Mg4Hg4SeSTe6 (Cm) by PET-OMat-S (machine-learned potential) => transverse elastic wave velocity in the polycrystal 1.523 km s⁻¹, θ$_{D}$^el 157.9 K
YIn3N4 (Pm-3m), neutral Y vacancy, 32-atom cell by DFT-r2SCAN => avg. 1NN radial relaxation around the defect (+ outward, − inward) 0.063 Å, greatest distance moved by any host atom 0.066 Å
orthorhombic germanium monosulfide, vanadium dopant on a Ge site, 1 in 16 by rVV10 => lattice parameter a 10.89 Å, cell parameter along the b axis 3.730 Å, lattice parameter c 4.303 Å, mean dopant–neighbour distance over the 3 closest atoms 2.449 Å, relative variation of the volume per atom -1.850 %
Bi$_{2}$ZnF$_{8}$ (C2/m, monoclinic), (0 1 0) facet, 3.7 Å film by r2SCAN+D3(BJ) => computed band-gap energy 4.5 eV
A15 SnTa$_{3}$, Sb dopant on a Ta site, 1 in 24 by PET-MAD-S 1.6 (machine-learned potential) => substitutional energy 1.2 eV
M'-gadolinium tantalate, Sn dopant on a Ta site, 1 in 4 by DFT-PBEsol => lattice parameter a 5.168 Å, cell parameter along the b axis 5.468 Å, lattice parameter c 5.343 Å, mean dopant–neighbour distance over the 6 closest atoms 2.097 Å, relative variation of the volume per atom 0.589 %
InHg$_{2}$CsTe$_{4}$ (I222, orthorhombic) by optPBE-vdW => computed width of the largest electronic gap close to E$_{F}$ 1.339 eV, computed E$_{LUMO}$ − E$_{HOMO}$ 1.339 eV
Cu$_{4}$La$_{2}$As$_{2}$P (C222$_{1}$, orthorhombic) by DFT-r2SCAN => volumetric mass density 6.898 g/cm3, avg. NN distance r$_{NN}$ 2.525 Å, lattice parameter a 5.828 Å, cell parameter along the b axis 20.20 Å, lattice parameter c 5.828 Å, avg. distance from P to its 4 NNs 2.514 Å